DFT results

r2SCAN+rVV10 gives InCsCl3 [Fm-3m] a density of 3.63 g/cm³, an energy above competing phases of 30 meV/atom and a cohesive energy of 3.25 eV/atom.

r2SCAN+rVV10 predicts that SnCd2Se4 [I-4] has a density of 5.55 g/cm³, an energy above competing phases of 13 meV/atom and a cohesive energy of 3.01 eV/atom.

r²SCAN predicts that Ti2Zr8Sb7 [P312] has a density of 7.55 g/cm³, an energy above competing phases of 17 meV/atom, a cohesive energy of 5.05 eV/atom and a states at Fermi level of 0.63 per eV per atom.

r²SCAN predicts that FeB-type LaSi [Pnma] has a density of 5.35 g/cm³ and a cohesive energy of 5.10 eV/atom. As measured, it has a density of 5.386 g/cm³ (orthorhombic, X-ray density).

r²SCAN gives Mo3Te2O15 [Cc] a density of 5.31 g/cm³, an energy above competing phases of 25 meV/atom and a cohesive energy of 4.79 eV/atom.

r2SCAN+rVV10 predicts that Ba2P2Se6 (barium hexaselenodiphosphate(IV)) [P21/c] has a density of 4.70 g/cm³, an energy above competing phases of -72 meV/atom and a cohesive energy of 3.99 eV/atom.

GGA-PBEsol gives BaPd2Al2 [I4/mmm] a density of 6.24 g/cm³ and a states at Fermi level of 0.59 per eV per atom.

r²SCAN predicts that Li2WO4 (dilithium tungstate) [I-42m] has a density of 4.65 g/cm³ and a cohesive energy of 5.57 eV/atom.

GGA-PBEsol predicts that AlZrSc2C2 [P63/mmc] has a density of 4.07 g/cm³ and a states at Fermi level of 0.54 per eV per atom.

r²SCAN predicts that forsterite (Mg2SiO4) [Pnma] has a density of 3.23 g/cm³ and an energy above competing phases of -29 meV/atom. Experiment gives it a density of 3.222 g/cm³ (300 K).

r²SCAN predicts that AgCuPd2H2 [Cmmm] has a density of 9.97 g/cm³, an energy above competing phases of 36 meV/atom, a cohesive energy of 3.33 eV/atom and a states at Fermi level of 0.16 per eV per atom.

GGA-PBEsol predicts that Rh2LuLi [Fm-3m] has a density of 10.56 g/cm³ and a states at Fermi level of 0.38 per eV per atom.

r²SCAN predicts that TiReTc [P-3m1] has a density of 12.48 g/cm³, an energy above competing phases of -8 meV/atom, a cohesive energy of 6.62 eV/atom and a states at Fermi level of 0.27 per eV per atom.

r²SCAN gives RhCa2H4 [I4/mmm] a density of 3.41 g/cm³, an energy above competing phases of 1 meV/atom, a cohesive energy of 3.36 eV/atom and a states at Fermi level of 0.29 per eV per atom.

r2SCAN+rVV10 predicts that GeSO4 [Pnma] has a density of 3.56 g/cm³ and a cohesive energy of 4.48 eV/atom.

r²SCAN predicts that Zr2PoO6 [P-31m] has a density of 6.63 g/cm³, an energy above competing phases of 122 meV/atom and a cohesive energy of 6.14 eV/atom.

rev-vdW-DF2 predicts that TaI2ClF6 [Cc] has a density of 4.06 g/cm³ and an energy above competing phases of 20 meV/atom.

r²SCAN predicts that ZrBeN2 [P3m1] has a density of 5.00 g/cm³ and a cohesive energy of 6.14 eV/atom.

r²SCAN gives YLa [R-3m] a density of 5.36 g/cm³ and a cohesive energy of 3.97 eV/atom.

r²SCAN predicts that NbTi2 [P-3m1] has a density of 5.94 g/cm³, an energy above competing phases of 66 meV/atom, a cohesive energy of 5.20 eV/atom and a states at Fermi level of 1.51 per eV per atom.

r2SCAN+rVV10 predicts that Pb2BrCl3 [Pmc21] has a density of 6.27 g/cm³, an energy above competing phases of 3 meV/atom and a cohesive energy of 3.31 eV/atom.

optB86b-vdW gives HgCsSb [P-6m2] a density of 6.32 g/cm³, an energy above competing phases of -37 meV/atom and a states at Fermi level of 0.05 per eV per atom.

r2SCAN+rVV10 gives SrP3 [C2/m] a density of 3.42 g/cm³, an energy above competing phases of -40 meV/atom, a cohesive energy of 3.94 eV/atom and a states at Fermi level of 0.01 per eV per atom.

r²SCAN predicts that Be5Pt [F-43m] has a density of 7.53 g/cm³, an energy above competing phases of -144 meV/atom and a cohesive energy of 4.60 eV/atom.